Task: estimate the HSE result for a (110) film of YAuCuIn (about 10 Å thick, with Cd for the outermost Au).
Answer: work function 4.12 eV

Q: What does r²SCAN+SOC give for the (110) surface of CaY8 (I4/mmm) (7.5 Å film)?
A: The work function is 2.78 eV.

Task: estimate the LDA result for Ti4VGe3(101) (I4/mcm) (6.6 Å film).
Answer: work function 3.90 eV

Q: What does GGA-PBEsol give for a (10-10) film of Y3NiIn5 (about 13 Å thick (on the ordered crystal's own axes))?
A: The work function is 3.67 eV.

Q: What does r²SCAN+SOC give for the (110) surface of Pt4AuCu (P4/mmm) (9.8 Å film)?
A: The work function is 5.50 eV.

Q: What does WC give for the (10-10) surface of RuAl6Si2 (P-62m) (11.7 Å film)?
A: The work function is 3.64 eV.

Task: estimate the WC result for the (010) surface of Y2Rh2In (Immm) (11.6 Å film).
Answer: work function 3.38 eV

Q: What does HISS+SOC give for a (11-20) thin film of Y3C2 (about 7 Å thick, with Lu for the outermost Y) (remark: doubtful: this k-mesh is coarse for a metal)?
A: The work function is 2.67 eV.